Simulation summary

compound	case	functional	result
gaseous Zr(NHMe)4	-	PBE0-D3(BJ)	molecular dipole moment 0.42 D; energy of the highest occupied molecular orbital -6.05 eV; calculated HOMO-LUMO separation 5.74 eV; zero point energy 558.5 kJ mol⁻¹; S°(298 K) 539 J/(mol K); harmonic wavenumber of the most intense infrared absorption 2989 1/cm
barium–lead neutral-atom pair in isolation	lowest electronic state found, positive if the Pb end is positive	scalar-relativistic r2SCAN	electric dipole moment at an internuclear distance of 0.9 Å 0.57 D; electric dipole moment at an internuclear distance of 1 Å -1.36 D; electric dipole moment at an internuclear distance of 1.1 Å -2.94 D; electric dipole moment at an internuclear distance of 1.2 Å -4.34 D; electric dipole moment at an internuclear distance of 1.3 Å -5.48 D; electric dipole moment at an internuclear distance of 1.4 Å -6.27 D
gaseous MoHCp2F	-	ωB97X-D3(BJ)	electric dipole moment 3.68 D
gaseous HfMeCl	name: chloro(methyl)hafnium	ωB97M-V without VV10//ωB97X-D3(BJ)	electric dipole moment 1.88 D
gaseous P(iPr)3	-	PBE0-D3(BJ)	molecular dipole moment 1.37 D; energy of the highest occupied molecular orbital -6.04 eV; calculated HOMO-LUMO separation 5.84 eV; zero point energy 745.6 kJ mol⁻¹; S°(298 K) 482 J/(mol K); harmonic wavenumber of the most intense infrared absorption 3037 1/cm
gaseous SeMe(iBu)	-	PBE0-D3(BJ)	molecular dipole moment 1.57 D; energy of the highest occupied molecular orbital -5.97 eV; calculated HOMO-LUMO separation 5.75 eV; zero point energy 419.2 kJ mol⁻¹; S°(298 K) 393 J/(mol K); harmonic wavenumber of the most intense infrared absorption 3117 1/cm
gaseous NbF4	-	PBE0-D3(BJ)	molecular dipole moment 0.00 D; energy of the highest occupied molecular orbital -6.53 eV; calculated HOMO-LUMO separation 3.97 eV; zero point energy 21.6 kJ mol⁻¹; S°(298 K) 336 J/(mol K); harmonic wavenumber of the most intense infrared absorption 711 1/cm
gaseous SiCl3F	-	ωB97X-D3(BJ)	electric dipole moment 0.54 D
gaseous BiH2(OH)	-	PBE0-D3(BJ)	molecular dipole moment 1.77 D; energy of the highest occupied molecular orbital -7.94 eV; calculated HOMO-LUMO separation 6.62 eV; zero point energy 66.4 kJ mol⁻¹; S°(298 K) 285 J/(mol K); harmonic wavenumber of the most intense infrared absorption 1789 1/cm
gaseous Ti(C15H27Si)2 (C15H27Si has SMILES Cc1c(C)c([Si](C)(C)C(C)(C)C)[c-](C)c1C)	from the crystal with space group P21/c, 2 formula units per primitive cell, an ordered model of a disordered crystal	rev-vdW-DF2	electric dipole moment 0.68 D; Ti-C bond length (avg.) 2.330 angstrom
gaseous Al(NHSiH2NHSiH2OCH(CH3)2)(CH3)2	-	ωB97X-D3(BJ)	electric dipole moment 3.86 D
gaseous Pt(dmae)2	dmae: 2-dimethylaminoethoxo	PBE0-D3(BJ)	molecular dipole moment 0.43 D; energy of the highest occupied molecular orbital -4.73 eV; calculated HOMO-LUMO separation 4.54 eV; zero point energy 767.0 kJ mol⁻¹; S°(298 K) 495 J/(mol K); harmonic wavenumber of the most intense infrared absorption 3029 1/cm
gaseous SiF3(dmp)	name: (3-dimethylaminopropyl)trifluorosilane	ωB97M-V without VV10//ωB97X-D3(BJ)	electric dipole moment 5.59 D
gaseous [GaH3]2	-	PBE0-D3(BJ)	molecular dipole moment 0.00 D; energy of the highest occupied molecular orbital -8.70 eV; calculated HOMO-LUMO separation 7.53 eV; zero point energy 113.6 kJ mol⁻¹; S°(298 K) 297 J/(mol K); harmonic wavenumber of the most intense infrared absorption 1333 1/cm
gaseous MgCp(iPr)	-	PBE0-D3(BJ)	molecular dipole moment 0.85 D; energy of the highest occupied molecular orbital -5.99 eV; calculated HOMO-LUMO separation 5.55 eV; zero point energy 461.1 kJ mol⁻¹; S°(298 K) 426 J/(mol K); harmonic wavenumber of the most intense infrared absorption 802 1/cm
zinc–platinum neutral-atom pair in isolation	lowest electronic state found, positive if the Pt end is positive	scalar-relativistic r2SCAN	electric dipole moment at an internuclear distance of 0.8 Å 1.24 D; electric dipole moment at an internuclear distance of 0.9 Å 1.32 D; electric dipole moment at an internuclear distance of 1 Å 1.32 D; electric dipole moment at an internuclear distance of 1.1 Å 1.27 D; electric dipole moment at an internuclear distance of 1.2 Å 0.98 D; electric dipole moment at an internuclear distance of 1.3 Å 0.41 D